First-principles data

compound & space group & case & functional & result \\
\hline
Cr2I5Cl & - & sheet & PBE & mean nearest-neighbour (NN) spacing 2.604 Å; z_max − z_min of the atomic positions 3.255 Å; a-axis length 6.976 Å; unit cell dimension b 11.66 Å; average bond length from Cl to its 2 closest atoms 2.395 Å; average bond length from I to its 2 closest atoms 2.732 Å \\
Mg2CdHgTe4 & Cm & (010) surface, 11.7 Å film & PBE & mean nearest-neighbour (NN) spacing 2.798 Å; distance between the top and bottom atomic planes of the slab 9.830 Å; shortest interatomic distance d_min 2.749 Å \\
(110)-oriented OsRhAl₂ surface & No. 225 & t_film = 16.9 Å & PBEsol & mean nearest-neighbour (NN) spacing 2.562 Å; distance between the top and bottom atomic planes of the slab 14.81 Å; shortest interatomic distance d_min 2.532 Å \\
ThSb₂ & - & slab cut parallel to the (100) plane, roughly 9 Å in thickness, outermost Sb sites occupied by P & PBEsol & mean nearest-neighbour (NN) spacing 2.908 Å; z_max − z_min of the atomic positions 6.450 Å; distance from a substituted site to the nearest host atom in the film 2.714 Å \\
(0001)-oriented InGaO₃ surface & No. 148 & t_film = 9.5 Å & PBE & mean nearest-neighbour (NN) spacing 2.007 Å; distance between the top and bottom atomic planes of the slab 7.348 Å; shortest interatomic distance d_min 1.931 Å \\
LiAl & - & (110) film, about 11 Å thick, with Zn for the outermost Li & PBE & mean nearest-neighbour (NN) spacing 2.725 Å; distance from a substituted site to the nearest host atom in the film 2.751 Å \\
MoSiC2 & P3m1 & (11-20) surface, 6.2 Å film & PBE & mean nearest-neighbour (NN) spacing 1.883 Å; distance between the top and bottom atomic planes of the slab 4.949 Å; shortest interatomic distance d_min 1.805 Å \\
PbSnBr4 & - & sheet & PBE & mean nearest-neighbour (NN) spacing 3.039 Å; z_max − z_min of the atomic positions 3.349 Å; average bond length from Br to its 3 closest atoms 3.054 Å \\
InGa5S6 & - & sheet & PBE & mean nearest-neighbour (NN) spacing 2.373 Å; z_max − z_min of the atomic positions 4.733 Å; a-axis length 6.364 Å; average bond length from In to its 4 closest atoms 2.554 Å; average bond length from Ga to its 4 closest atoms 2.402 Å \\
AuAgSn2 & - & (10-10) film, about 7 Å thick, with Pb for the outermost Sn & LDA & mean nearest-neighbour (NN) spacing 2.755 Å; z_max − z_min of the atomic positions 6.125 Å; distance from a substituted site to the nearest host atom in the film 2.825 Å \\
(010)-oriented PtNiSi₂ surface & No. 31 & t_film = 5.4 Å & PBE & mean nearest-neighbour (NN) spacing 2.346 Å; distance between the top and bottom atomic planes of the slab 4.357 Å; shortest interatomic distance d_min 2.294 Å \\
MoReS₄ & No. 6 & isolated sheet, number of layers: 2 & PBE+D3(BJ) & mean nearest-neighbour (NN) spacing 2.386 Å; z_max − z_min of the atomic positions 9.317 Å; mean interlayer spacing ⟨d⟩ 6.026 Å \\
Bi₂InSbS₆ & No. 8 & isolated sheet, number of layers: 2 & PBE+D3(BJ) & mean nearest-neighbour (NN) spacing 2.567 Å; z_max − z_min of the atomic positions 15.72 Å; mean interlayer spacing ⟨d⟩ 8.844 Å \\
(010)-oriented CoNiSi₂ surface & No. 31 & t_film = 5.2 Å & r²SCAN & mean nearest-neighbour (NN) spacing 2.252 Å; distance between the top and bottom atomic planes of the slab 4.237 Å; shortest interatomic distance d_min 2.241 Å \\
(010)-oriented CaLaCu₄Ge₄ surface & No. 12 & t_film = 4.2 Å & PBE & mean nearest-neighbour (NN) spacing 2.544 Å; distance between the top and bottom atomic planes of the slab 2.454 Å; shortest interatomic distance d_min 2.427 Å \\
(110)-oriented ordered Zr₀.₅Ti₀.₅N surface & No. 123 & t_film = 6.6 Å & PBEsol & mean nearest-neighbour (NN) spacing 2.134 Å; distance between the top and bottom atomic planes of the slab 4.583 Å; shortest interatomic distance d_min 1.995 Å \\
(112̄0)-oriented α-GeTe surface & No. 160 & t_film = 8.4 Å & PBE & mean nearest-neighbour (NN) spacing 2.807 Å; distance between the top and bottom atomic planes of the slab 6.533 Å; shortest interatomic distance d_min 2.807 Å \\
Mo3B2 & P4/mbm & (100) surface, 6.0 Å film & PBE & mean nearest-neighbour (NN) spacing 2.098 Å; distance between the top and bottom atomic planes of the slab 4.720 Å; shortest interatomic distance d_min 1.780 Å \\
(101̄0)-oriented wurtzite HgTe surface & - & t_film = 8.0 Å & PBEsol & mean nearest-neighbour (NN) spacing 2.752 Å; distance between the top and bottom atomic planes of the slab 5.784 Å; shortest interatomic distance d_min 2.712 Å \\
SnGeO4 & P21/c & (001) surface, 9.8 Å film & PBEsol & mean nearest-neighbour (NN) spacing 1.886 Å; distance between the top and bottom atomic planes of the slab 9.334 Å; shortest interatomic distance d_min 1.796 Å \\
(112̄0)-oriented InAl₄P₂As₃ surface & No. 160 & t_film = 4.0 Å & PBEsol & mean nearest-neighbour (NN) spacing 2.368 Å; distance between the top and bottom atomic planes of the slab 2.939 Å; shortest interatomic distance d_min 2.295 Å \\
(010)-oriented KYC₄ surface & No. 12 & t_film = 5.8 Å & PBE & mean nearest-neighbour (NN) spacing 1.743 Å; distance between the top and bottom atomic planes of the slab 4.903 Å; shortest interatomic distance d_min 1.264 Å \\
CrNbS₄ & - & isolated sheet & PBEsol & mean nearest-neighbour (NN) spacing 2.360 Å; z_max − z_min of the atomic positions 3.024 Å; a-axis length 3.301 Å; unit cell dimension b 5.565 Å; average bond length from S to its 3 closest atoms 2.394 Å \\
SbGaSe₂Te & No. 8 & isolated sheet, number of layers: 1 & PBE+D3(BJ) & mean nearest-neighbour (NN) spacing 2.547 Å; z_max − z_min of the atomic positions 7.819 Å; a-axis length 4.063 Å; unit cell dimension b 6.624 Å \\